Relaxed structures from a DFT study of Cd on In's site next to a vacancy of P in InP (F-43m)

They can include metastable forms, forms that only their symmetry keeps from distorting, and reference structures, such as a clean host or a free molecule. Many lattices were held, and may come from another functional. Learned potentials proposed many of the starting structures, and made any amorphous part.

A supercell with the defect (1 Cd, 107 In and 107 P atoms), relaxed in r2SCAN:
215
Lattice="0 0 17.7201 0 17.7203 0 -17.7203 0 0" pbc="T T T"
In -14.771 2.95 0.021
In -8.866 2.966 -0.001
In -5.913 5.91 0
In -14.785 8.868 -0.002
In -8.845 8.873 0.001
In -2.958 8.858 -0.001
In -11.801 11.812 -0.002
In -5.877 11.852 0.007
In -8.855 14.776 0.006
In -2.832 15.119 0.347
P -16.218 13.281 1.44
P -4.384 1.416 1.473
P -16.242 1.473 1.503
P -10.335 1.48 1.476
P -13.283 4.439 1.477
P -7.362 4.409 1.482
P -1.476 4.417 1.471
P -16.248 7.38 1.474
P -10.32 7.386 1.477
P -4.429 7.381 1.478
P -13.282 10.328 1.469
P -1.476 10.336 1.476
P -7.362 10.355 1.476
P -10.33 13.287 1.477
P -4.395 13.359 1.469
P -13.262 16.243 1.478
P -7.372 16.247 1.473
In -2.832 17.373 2.601
In -14.731 0.024 2.924
In -5.867 2.908 2.941
In -2.946 5.896 2.941
In -2.984 11.808 2.916
In -8.855 17.715 2.944
In -0.017 2.921 2.954
In -11.811 2.955 2.953
In -14.78 5.895 2.951
In -8.847 5.893 2.952
In -11.813 8.847 2.957
In -5.903 8.857 2.953
In -0.004 8.852 2.952
In -14.744 11.792 2.961
In -8.865 11.803 2.955
In -5.925 14.747 2.973
In -11.798 14.761 2.959
In -17.532 14.571 3.149
P -1.541 1.311 4.247
P -13.28 1.479 4.441
P -7.379 1.471 4.421
P -16.264 4.417 4.427
P -10.334 4.43 4.43
P -4.416 4.411 4.414
P -13.299 7.373 4.429
P -7.373 7.374 4.43
P -1.479 7.377 4.427
P -16.245 10.333 4.429
P -10.339 10.325 4.435
P -4.431 10.341 4.43
P -13.285 13.287 4.433
P -7.404 13.277 4.443
P -10.33 16.243 4.433
P -16.218 16.281 4.439
P -4.395 16.251 4.362
P -1.519 13.269 4.452
In -2.936 2.855 5.803
In -11.801 0.002 5.908
In -0.055 0.021 5.874
In -14.775 2.954 5.902
In -8.851 2.952 5.898
In -11.812 5.905 5.907
In -5.891 5.889 5.896
In -0.009 5.895 5.908
In -14.767 8.852 5.91
In -8.852 8.85 5.908
In -2.956 8.854 5.898
In -17.714 11.792 5.928
In -11.81 11.805 5.915
In -5.91 11.811 5.909
In -14.744 14.76 5.928
In -8.865 14.765 5.917
In -2.984 14.804 5.912
In -5.877 17.713 5.868
P -1.5 4.377 7.329
P -16.265 1.466 7.358
P -10.33 1.481 7.384
P -4.419 1.468 7.363
P -13.294 4.428 7.379
P -7.377 4.428 7.377
P -16.25 7.375 7.384
P -10.336 7.382 7.384
P -4.426 7.377 7.378
P -13.295 10.332 7.389
P -7.38 10.331 7.389
P -1.488 10.331 7.389
P -16.245 13.291 7.387
P -10.339 13.286 7.395
P -4.431 13.29 7.379
P -7.362 16.244 7.365
P -1.476 16.244 7.384
P -13.282 16.252 7.392
In -8.845 -0.001 8.847
In -5.893 2.952 8.847
In -0.011 2.951 8.844
In -2.947 5.883 8.836
In -14.785 0.002 8.852
In -2.958 0.001 8.862
In -11.819 2.953 8.859
In -14.768 5.899 8.863
In -8.856 5.903 8.857
In -17.718 8.857 8.863
In -11.814 8.856 8.864
In -5.897 8.856 8.865
In -14.767 11.811 8.869
In -8.852 11.812 8.87
In -2.956 11.823 8.866
In -11.813 14.763 8.874
In -5.903 14.767 8.863
In -0.004 14.768 8.868
P -13.303 1.477 10.328
P -7.379 1.481 10.327
P -1.477 1.476 10.335
P -16.254 4.424 10.329
P -10.341 4.432 10.331
P -4.427 4.43 10.331
P -13.296 7.382 10.338
P -7.383 7.384 10.336
P -1.49 7.389 10.331
P -16.25 10.336 10.345
P -10.337 10.336 10.339
P -4.426 10.343 10.344
P -13.299 13.291 10.347
P -7.373 13.291 10.346
P -1.479 13.293 10.343
P -16.249 16.246 10.34
P -10.321 16.243 10.335
P -4.429 16.243 10.339
In -11.813 0.003 11.798
In -5.913 0 11.81
In -0.004 0.004 11.824
In -14.777 2.951 11.818
In -8.86 2.959 11.806
In -2.955 2.953 11.812
In -11.816 5.907 11.813
In -5.902 5.911 11.809
In -0.003 5.916 11.804
In -14.768 8.857 11.821
In -8.856 8.863 11.817
In -2.947 8.884 11.837
In -11.812 11.813 11.816
In -5.891 11.824 11.831
In -0.009 11.812 11.825
In -14.78 14.769 11.825
In -8.847 14.769 11.827
In -2.946 14.78 11.824
P -16.247 1.477 13.303
P -10.342 1.482 13.278
P -4.442 1.48 13.28
P -13.295 4.432 13.288
P -7.384 4.437 13.283
P -1.481 4.442 13.278
P -16.254 7.391 13.296
P -10.341 7.389 13.288
P -4.427 7.389 13.29
P -13.294 10.341 13.292
P -7.377 10.343 13.292
P -1.5 10.391 13.343
P -16.264 13.293 13.303
P -10.334 13.29 13.29
P -4.416 13.306 13.309
P -13.283 16.243 13.282
P -7.362 16.238 13.311
P -1.476 16.25 13.303
In -8.866 0 14.754
In -2.973 0.007 14.768
In -11.819 2.953 14.767
In -5.911 2.958 14.763
In -0.03 2.952 14.768
In -14.777 5.902 14.769
In -8.86 5.914 14.761
In -2.955 5.909 14.767
In -11.819 8.862 14.767
In -5.893 8.874 14.768
In -0.011 8.876 14.769
In -14.775 11.818 14.766
In -8.851 11.822 14.768
In -11.811 14.768 14.765
In -5.867 14.779 14.812
In -0.018 14.765 14.799
In -14.772 17.699 14.77
In -2.936 11.917 14.865
P -13.301 1.479 16.241
P -7.405 1.491 16.229
P -1.521 1.488 16.232
P -16.247 4.417 16.243
P -10.342 4.442 16.238
P -4.442 4.44 16.24
P -13.303 7.392 16.243
P -7.379 7.393 16.239
P -1.477 7.385 16.244
P -10.331 10.336 16.239
P -13.28 13.28 16.241
P -7.378 13.299 16.249
P -16.243 16.217 16.248
P -10.335 16.244 16.241
P -16.265 10.362 16.254
P -4.418 10.357 16.252
P -4.384 16.247 16.304
P -1.542 13.473 16.409
Cd -17.539 0.207 17.513
In -11.807 0.013 17.707
In -5.914 0.026 17.694
In -2.973 2.953 17.713
In -11.813 5.922 17.717
In -0.004 5.896 17.716
In -0.055 11.846 17.699
In -14.731 14.796 17.696
